DFT results

Crystal & Symmetry & Case & Method & Remark & Result \\
\hline
an extra Ir atom in amorphous Zr41Si11N48 & - & relaxed from the largest voids, mean over sites & RPBE on r²SCAN geometries & not checked against measurements; a learned potential made the glass & solution energy referenced to bulk Ir 0.02 eV \\
an extra La atom in phosphosilicate glass with one P to eight Si & - & charge 0, mean over cells' lowest sites & PBEsol on r²SCAN geometries & not checked against measurements; the glass is a bond-switching model & solution energy referenced to bulk La -1.70 eV; insertion energy relative to an isolated La atom -6.45 eV \\
interstitially incorporated Co in amorphous SiO2 & - & q = +2 e, Fermi level in mid-gap, arithmetic mean over the global-minimum sites of the cells & r²SCAN & not checked against measurements; a learned potential made the glass & solution energy referenced to bulk Co 3.87 eV; insertion energy relative to an isolated Co atom -0.76 eV \\
amorphous Al2SiO5 & - & one H2O molecule, at one cell's lowest site, centred 1.87 Å from the nearest atom of the undisturbed glass, closest contact H to O 1.39 Å & r²SCAN+rVV10 & not checked against measurements; a learned potential made the glass; for the intact gas, which may also react with the glass & solution energy (relative to the free gas, negative if bound) -1.49 eV; vibrational zero-point contribution to the solution energy E_sol 0.12 eV \\
molybdenum (Mo) & Im-3m, no. 229 & C bound to a monovacancy, C coordinated by 5 Mo, vacancy formation energy included, C referenced to diamond & RPBE on rescaled r²SCAN geometries & not checked against measurements & solution energy E_sol excluding zero-point energy 2.53 eV \\
interstitially incorporated Zr in amorphous TaN & - & largest interstitial voids as initial sites, relaxed, arithmetic mean over sites & r²SCAN & not checked against measurements; a learned potential made the glass & solution energy referenced to bulk Zr -1.12 eV \\
excess Ru atom in borophosphosilicate glass with B/Si = 3/14 and P/Si = 2/14 & - & q = +2 e, Fermi level in mid-gap, arithmetic mean over the global-minimum sites of the cells & r²SCAN+rVV10 on r²SCAN geometries & not checked against measurements; the glass is a bond-switching model & solution energy referenced to bulk Ru 5.24 eV; insertion energy relative to an isolated Ru atom -1.43 eV \\
interstitial Ru atom in hydrogenated amorphous carbon (a-C:H) containing 36 at.% H & - & q = +2 e, Fermi level in mid-gap, arithmetic mean over the global-minimum sites of the cells & r²SCAN & not checked against measurements; the glass is a bond-switching model & solution energy referenced to bulk Ru 5.50 eV; insertion energy relative to an isolated Ru atom -0.78 eV \\